## clean (110) surface of tungsten, tris(dimethylamino)silane adsorbed on a full inhibitor layer of butanethiol (bound by BuSH → C4H9S* + ½ H2; 6.1 per nm²), at a gas pressure of 10 Pa, in a 1.48 nm² simulation cell
transition-state theory on optB88-vdW//r2SCAN+rVV10 results
remark: not checked against measurements; with estimated vibrations
log10(θ) at adsorption-desorption equilibrium for the intact molecule, 250 °C, reactions ignored: -9.0